Calculations on MgMnSe2 (P-4m2) with r2SCAN+rVV10 yield an enthalpy of formation of -1.17 eV/atom.
With r2SCAN+rVV10, we obtain for CsAuTe (Pmma) a Cs root mean square displacement (1D RMSD) at 298 K of 0.176 Å, an Au root mean square displacement (1D RMSD) at 298 K of 0.163 Å and a Te root mean square displacement (1D RMSD) at 298 K of 0.160 Å.